Computed values

| Formula | Space group | System | Theory | Result |
|---|---|---|---|---|
| In3La3Pt2Rh | P31m | - | r2SCAN | a-axis lattice constant 7.782 angstrom; cell parameter along the c axis 4.087 angstrom |
| Ni4Ti3Zn | C2/m | - | PBEsol | a-axis lattice constant 7.188 angstrom; b-axis lattice constant 4.153 angstrom; cell parameter along the c axis 7.227 angstrom; density 7.242 g/cm^3; mean distance to the closest neighbouring atom 2.489 angstrom; avg. distance from Ni to its 8 NNs 2.552 angstrom |
| D022 TaPd3 | I4/mmm | Cd substituting for Pd (site 2 of 2), 1 in 27 | r2SCAN | a-axis lattice constant 3.891 angstrom; cell parameter along the c axis 8.086 angstrom; average distance from the impurity site to the 12 nearest atoms 2.821 angstrom; relative change in volume per atom 0.827 % |
| B3Ru2 | P63/mmc | fluorine incorporated on the boron sublattice (6-fold site), site fraction 1/24 | r2SCAN | a-axis lattice constant 2.903 angstrom; cell parameter along the c axis 12.94 angstrom; average distance from the impurity site to the 6 nearest atoms 2.291 angstrom; relative change in volume per atom 0.973 % |
| Ga2PtY2 | C2/m | - | r2SCAN | a-axis lattice constant 10.61 angstrom; b-axis lattice constant 4.306 angstrom; cell parameter along the c axis 10.48 angstrom; density 7.968 g/cm^3; mean distance to the closest neighbouring atom 2.748 angstrom; conventional unit cell angle β 117.0 ° |
| monoclinic CdH2O2 | - | gallium incorporated on the cadmium sublattice, site fraction 1/6 | r2SCAN | a-axis lattice constant 6.494 angstrom; b-axis lattice constant 10.18 angstrom; cell parameter along the c axis 3.415 angstrom; average distance from the impurity site to the 6 nearest atoms 2.019 angstrom; relative change in volume per atom -1.595 % |
| niobium gallium carbide MAX phase | - | tin incorporated on the gallium sublattice, site fraction 1/8 | r2SCAN | a-axis lattice constant 3.148 angstrom; cell parameter along the c axis 13.63 angstrom; average distance from the impurity site to the 12 nearest atoms 3.017 angstrom; relative change in volume per atom 1.175 % |
| S3SeTe2Zn6 | P1 | - | r2SCAN | a-axis lattice constant 4.025 angstrom; b-axis lattice constant 6.955 angstrom; cell parameter along the c axis 10.61 angstrom |